Calculated properties

compound & case & functional & remark & log10 of the forward rate constant in s⁻¹ (200 °C) & log10 of the forward rate constant in s⁻¹ (300 °C) & log10 of the forward rate constant in s⁻¹ (400 °C) \\
\hline
the reaction Mo(C6H6)(CO)3* → Mo(C6H6)(CO)2* + CO* on Mo(110) precovered with 9.1 NH per nm² & 1.75 nm² cell & harmonic transition-state theory on rev-vdW-DF2 & this method missed its lab check on clean surfaces' barriers; the layer rearranges into a lower form than its reference; the barrier may be too high, as the path starts above the reactants' lowest state; counts from the reactant's rearranged layer; the top may be too high, as its layer is in a higher form than the reactant's; may be too fast, as any rise to the separated fragments isn't counted & -0.4 & 1.9 & 3.5 \\
surface reaction TaF$_5$(a) → TaF$_4$(a) + F(a) on the Si termination of TaSi$_2$(10$\bar{1}$2) in the presence of 15.7 preadsorbed Si atoms per nm² & lateral cell area: 1.53 nm² & harmonic transition-state theory on RPBE//rev-vdW-DF2 & the surface itself rearranges; the layer rearranges into a lower form than its reference; an adsorbed state may be short-lived; the layer has a lower arrangement that the search missed; the layer is metastable & 10.3 & 10.7 & 10.9 \\